Simulation summary

At the PBEsol level, rock-salt gallium monophosphide (001) (space group Fm-3m, No. 225) (7.6 Å film) shows an electronic density of states near the Fermi level (within about 0.2 eV) of 0.542 states/eV per atom.

According to AM05, Hf2AuN (space group P63/mmc, No. 194) has an electronic density of states near the Fermi level (within about 0.4 eV) of 0.471 states/eV per atom.

According to PBEsol+DMFT, PdTeI (space group P42/mmc, No. 131) has a maximum dynamically screened moment of a d shell in the paramagnetic state of 0.000 μ_B, a max. instantaneous d moment of 0.758 μ_B and a QP mass enhancement of 1.016.

At the HSE06 level, Au3Sn4 (100) (space group C2/m, No. 12) (11.3 Å film) shows a computed band gap of 0.0 eV.

According to r2SCAN, a Cd atom occupying a Pt lattice site in PtTe2 (platinum ditelluride) (space group P-3m1, No. 164) (1 in 9) has a substitution energy E_sub of 1.2 eV.

According to B3PW91, a Cd atom occupying a Hg lattice site (2-fold site) in Hg3PI3 (space group Pm, No. 6) (1 in 12) has a computed largest gap near E_F of 1.989 eV and a computed electronic gap between occupied and empty levels of 1.989 eV.

According to HSE06, MoCrAs3P (space group Cm, No. 8) has a computed band gap of 0.0 eV.

At the OFR2 level, Mg3Lu4Co2 (space group P2/m, No. 10) shows an electronic density of states near the Fermi level (within about 0.4 eV) of 0.843 states/eV per atom.